First-principles data

Q: What does Hartree-Fock give for InAl₂N₂P (space group #8)?
A: The computed largest gap near E_F is 7.053 eV and the computed E_gap (HOMO-LUMO) is 7.053 eV.